{"formula": "HfMo2N4", "sg": "Pnnm", "xc": "DFT (r2SCAN)", "computed E_gap [eV]": 0.00}
{"formula": "TlCu3In6GeTe13", "sg": "R3", "xc": "r²SCAN+rVV10", "computed E_gap [eV]": 0.57}
{"formula": "Na4Ga3Ge3O12Cl", "sg": "P-43n", "xc": "hybrid DFT (HSE06)", "computed E_gap [eV]": 5.46}
{"formula": "CuAu-ordered CuAlSe2", "sg": "P-4m2", "xc": "r²SCAN+rVV10", "computed E_gap [eV]": 1.20, "expt.": "CuAlSe2 (chalcopyrite, I-42d): band gap = 2.71 eV"}